DFT results

Pt at an W site in a-WN, arithmetic mean over sites by DFT (r2SCAN) (remark: not checked against measurements; a learned potential made the glass; some hops end in hardly any well; some hops differ from the host atom's; some hops don't start from their lowest state; only 2 sites gave a value; sites were chosen for an easy hop of the host's atom) → relative activation energy for vacancy hopping vs W (barrier difference less binding) -0.31 eV
Sn at an W site in a-W39Si23N38, arithmetic mean over sites by DFT (r2SCAN) (remark: not checked against measurements; a learned potential made the glass; some hops end in hardly any well; only 1 site gave a value; sites were chosen for an easy hop of the host's atom) → relative activation energy for vacancy hopping vs W (barrier difference less binding) -0.15 eV